Calculated properties

Cu2ZnSnS4 [I-4], -1.2% biaxial strain in the (001) plane by HSE06 -> calculated electronic band gap 1.34 eV
Pb3TeO4I2 [Amm2] by PBEsol -> conduction-band effective mass 0.36 m₀